Simulation summary

According to r²SCAN+U+rVV10, orthorhombic Sn2NiO5 in Cmcm, No. 63 has a computed E_gap of 1.68 eV.
At the DFT-r2SCAN level, triclinic ZrGdO4 in P-1, No. 2 shows a cell volume per atom of 13.0 Å^3/atom.
At the r²SCAN+U level, BaCoPtO4 in P1 shows a mass density of 7.96 g/cc and a decomposition energy ΔE_d (compound minus competing phases) of 78 meV atom⁻¹.
According to DFT-r2SCAN, trigonal InZnSbTe in P3m1, No. 156 has a mass density of 5.54 g/cc, a decomposition energy ΔE_d (compound minus competing phases) of 115 meV atom⁻¹, a cohesive energy of 2.46 eV per atom and a total DOS at the Fermi energy of 0.04 per eV per atom.
According to DFT-r2SCAN, the (10-13) surface plane of hexagonal CoGd in P63/mmc, No. 194 has a specific surface energy of 1.37 J/m².
At the DFT-r2SCAN level, monoclinic NbCuO4 in P21/m, No. 11 shows an enthalpy of formation of -1.96 eV per atom.
According to DFT-r2SCAN, Nb6Mn6Si4BAs in P-62m has a G of 116 GPa and a Young's modulus (Y) of 281 GPa.
According to r²SCAN+U, tetragonal TiCrO4 in I41/a, No. 88 has a mass density of 4.56 g/cc, a decomposition energy ΔE_d (compound minus competing phases) of 50 meV atom⁻¹ and a total DOS at the Fermi energy of 0.04 per eV per atom.
According to r²SCAN+rVV10, orthorhombic PtMgLa2Se5 in Pnma, No. 62 has an enthalpy of formation of -1.71 eV per atom.
According to diffusion Monte Carlo on cohesion (with LDA's fixed nodes, against r²SCAN+rVV10), tetragonal ZrOTe in P4/nmm, No. 129 has a DMC correction to the cohesive energy of -0.04 eV per atom.
According to DFT-r2SCAN, orthorhombic In3La2N5 in Cmc21, No. 36 has a computed E_gap of 1.19 eV.
According to DFT-r2SCAN, orthorhombic NbIn2O5 in Pnma, No. 62 (remark: the magnetic order is undecided) has a maximum local magnetic moment of 0.24 μ_B, a net magnetization of 0.07 T, an absolute spin polarisation at the Fermi level of 49 % and an E(lowest non-FM order) − E(FM) of 0.0 meV per magnetic atom.
At the r²SCAN+rVV10 level, cubic SnCs4Te4 in P-43m, No. 215 shows a G of 5 GPa and a Young's modulus (Y) of 13 GPa.
At the DFT-r2SCAN level, Cm2ZrO5 in C2/c shows a maximum local magnetic moment of 6.28 μ_B, a net magnetization of 0.00 T and an E(lowest non-FM order) − E(FM) of -14 meV per magnetic atom.
According to DFT-r2SCAN, orthorhombic Mn2W3B4 in Imm2, No. 44 has a bulk modulus of 256 GPa.
At the DFT-r2SCAN level, monoclinic AgLiGeO2 in Cm, No. 8 shows a mass density of 6.48 g/cc, a decomposition energy ΔE_d (compound minus competing phases) of 54 meV atom⁻¹, a cohesive energy of 4.30 eV per atom and a total DOS at the Fermi energy of 0.06 per eV per atom.
According to DFT-r2SCAN, CoPdGe2 in P21/m has an enthalpy of formation of -0.24 eV per atom.
At the DFT-r2SCAN level, tetragonal AlNaPo2 in I-42d, No. 122 shows a cell volume per atom of 37.0 Å^3/atom.
At the DFT-r2SCAN level, trigonal TaHf2C2N in P-3m1, No. 164 shows a cell volume per atom of 11.7 Å^3/atom.
At the DFT-r2SCAN level, tetragonal Pd5Fe2Hf in I4/mmm, No. 139 shows a mass density of 11.50 g/cc, a decomposition energy ΔE_d (compound minus competing phases) of 59 meV atom⁻¹, a cohesive energy of 4.98 eV per atom and a total DOS at the Fermi energy of 0.63 per eV per atom.
At the DFT-HSE06 level, MoH2F8 in C2 shows a computed E_gap of 5.34 eV.
According to DFT-r2SCAN, triclinic Mn3Sc5Ca in P1, No. 1 has a mass density of 3.27 g/cc, a decomposition energy ΔE_d (compound minus competing phases) of 122 meV atom⁻¹, a cohesive energy of 3.49 eV per atom and a total DOS at the Fermi energy of 0.95 per eV per atom.
According to r²SCAN+U, monoclinic TiGa2CoO6 in C2/c, No. 15 has a maximum local magnetic moment of 2.60 μ_B, a net magnetization of 0.00 T and an E(lowest non-FM order) − E(FM) of -0.7 meV per magnetic atom.
At the r²SCAN+rVV10 level, monoclinic Sn3O2 in P21/c, No. 14 shows a cell volume per atom of 19.4 Å^3/atom.
At the r²SCAN+rVV10 level, monoclinic Mn5CP2 in C2/m, No. 12 shows a mass density of 6.53 g/cc, a decomposition energy ΔE_d (compound minus competing phases) of 50 meV atom⁻¹, a cohesive energy of 4.42 eV per atom and a total DOS at the Fermi energy of 0.39 per eV per atom.
At the DFT-HSE06 level, tetragonal silver aluminum sulfide in P-4m2, No. 115 shows a computed E_gap of 2.70 eV. Experiment gives AgAlS2 (chalcopyrite, I-42d) a band gap of 3.13 eV.
According to DFT-r2SCAN, rhombohedral NiCrSi2 in R3, No. 146 (no spin) has an enthalpy of formation of -0.28 eV per atom.
According to r²SCAN+rVV10, orthorhombic SnNiSb2S6 in Pnnm, No. 58 has a mass density of 4.74 g/cc, a decomposition energy ΔE_d (compound minus competing phases) of 72 meV atom⁻¹ and a cohesive energy of 3.59 eV per atom.
According to r²SCAN+rVV10, LaRhSe in P63/mmc has an enthalpy of formation of -1.44 eV per atom.
At the r²SCAN+rVV10 level, rhombohedral Ba2Sb2Te3 in R-3m, No. 166 shows an enthalpy of formation of -1.11 eV per atom.
According to HSE06+D3, monoclinic N4S4O3 in P21/c, No. 14 has a computed E_gap of 2.90 eV.
At the r²SCAN+U level, monoclinic ZrRhMnO5 in P21/c, No. 14 shows a mass density of 6.27 g/cc and a decomposition energy ΔE_d (compound minus competing phases) of 29 meV atom⁻¹.